* K3HgInS4 [No. 19], (101) face: r2SCAN valence band maximum below the vacuum level 4.2 eV
* ErOF [No. 166], (0001) face: r2SCAN (remark: 4f levels left out) valence band maximum below the vacuum level 6.8 eV
* LiGaO2 [No. 141], (100) face: r2SCAN valence band maximum below the vacuum level 6.0 eV
* Na2ZnSiO4 [Pc], (010) surface: r2SCAN valence band maximum below the vacuum level 5.4 eV
* cubic inverse perovskite Ca3SiO, (110) face: r2SCAN+rVV10 valence band maximum below the vacuum level 1.9 eV
* Al14P8Te9 [P21], (100) surface: r2SCAN valence band maximum below the vacuum level 5.3 eV
* Ca4Y2WO8F4 [No. 2], (111) face: r2SCAN+rVV10 valence band maximum below the vacuum level 6.3 eV
* RbScO2 [No. 33], (110) face: r2SCAN valence band maximum below the vacuum level 3.8 eV
* YAgTe2 [No. 113], (001) face: r2SCAN+rVV10 valence band maximum below the vacuum level 5.3 eV
* wurtzite BeTe [P63mc], (11-20) surface: r2SCAN valence band maximum below the vacuum level 5.5 eV
* Ba16CuHf3O24 [P-1], (1-10) surface: r2SCAN valence band maximum below the vacuum level 3.3 eV
* Mg3ZnSb2N6 [No. 4], (001) face: r2SCAN+rVV10 valence band maximum below the vacuum level 5.4 eV